Calculated properties

## amorphous InGaZnO$_{4}$ quenched at 3 K/ps, O atom (bonded to 1 In, 1 Ga and 2 Zn; 2.88 Å from the defect) at an O vacancy holding two H (charge 0; as two H on metals; the missing O was bonded to 3 Ga; nearest metals Ga at 1.6 Å, Ga at 2.1 Å, Ga at 2.8 Å, Ga at 2.9 Å and Zn at 3.3 Å)
LAK on r2SCAN geometries results
remark: such values missed their lab check; a learned potential made the glass; includes a lasting rearrangement of the glass
C_Q (e²qQ/h) of ¹⁷O: -2.54 MHz

## α-quartz SiO$_{2}$, O–O defect pair (O$_{\mathrm{i}}$–O$_{\mathrm{i}}$), lowest-energy structure taken separately for each charge
r²SCAN results
remark: not checked against measurements
(−1/−2) double acceptor level above the valence band: 4.29 eV
linear pressure coefficient of ε(-1/-2) − E$_{VBM}$: -35 meV/GPa
rate of change with pressure of E$_{C}$ − E$_{T}$ for the (-1/-2) level: 128 meV/GPa

## isolated slab with 6 metal-atom layers built from bulk ferroelectric Pca21 HfO$_{2}$ in the (001) orientation, polar direction c, strained +1.5% along both in-plane directions, compensating ions added per 27 Å² cell: 1 OH⁻ on the positive side, 1 H⁺ on the negative side
HSE06 on r2SCAN+rVV10 geometries results
remark: not checked against measurements; rough, as the bare film leaves this phase
reaction energy relative to the bare film per pair of charges added to the surfaces, with uptake of H$_{2}$O (negative if favorable): -0.466 eV